r2SCAN+rVV10 gives the (010) face of orthorhombic TaNbO₅ [#26] a surface energy of 1.25 J/m².
DFT (LDA) predicts that the (310) face of cubic Ra₇Ba₂₅O₃₂ [#221] has a surface energy of 0.55 J/m².
DFT (r2SCAN) predicts that the (20-21) face of hexagonal Ba₄Ca₈H₂₁F₃ [#189] has a surface energy of 0.47 J/m².
DFT (r2SCAN) gives the (102) face of defect chalcopyrite HgAl₂S₄ a surface energy of 0.62 J/m².